| compound | symmetry | theory | enthalpy of formation [eV atom⁻¹] |
|---|---|---|---|
| FeCoPd2AsP | I212121 | r²SCAN | -0.3 |